We ran r2SCAN on a ScNi4Si(130) slab in Cccm, orthorhombic (without spin polarization) and found that its surface energy γ is 2.12 J m-2.
When CsNaAgSb in P-3m1, trigonal is calculated with r2SCAN+rVV10, the average volume per atom is 32.1 A^3/atom.